{"compound": "La₅CoRe₃O₁₆", "space_group": "P1̄", "method": "r2SCAN+U", "E_form [eV/atom]": -2.87}
{"compound": "CrV₄Se₈", "space_group": "F4̄3m", "method": "r2SCAN", "Drude plasma frequency [eV]": 1.09, "root mean square (RMS) electron velocity on the Fermi surface [×10⁵ m/s]": 1.15, "ρ0λ product [×10⁻¹⁶ Ω m²]": 52.2, "current spin polarization [%]": 100}
{"compound": "RbSrInCl₆", "space_group": "P3̄1c", "method": "r2SCAN+rVV10 shifted to the HSE06 gap", "photon energy at which the direct absorption coefficient reaches 1 μm⁻¹ [eV]": 5.50, "calculated absorption onset energy minus bandgap [eV]": 0.16, "photon energy at which the direct absorption coefficient reaches 10 μm⁻¹ [eV]": 5.74, "direct absorption coefficient at 589 nm [per μm]": 0.00, "ideal solar cell efficiency η (thickness L = 0.5 μm, direct absorption) [%]": 0.0}
{"compound": "BaMo₂F₈", "space_group": "Immm", "method": "r2SCAN+U shifted to the HSE06 gap", "photon energy at which the direct absorption coefficient reaches 1 μm⁻¹ [eV]": 4.63, "calculated absorption onset energy minus bandgap [eV]": 0.41, "photon energy at which the direct absorption coefficient reaches 10 μm⁻¹ [eV]": 5.14, "direct absorption coefficient at 589 nm [per μm]": 0.00, "ideal solar cell efficiency η (thickness L = 0.5 μm, direct absorption) [%]": 0.0}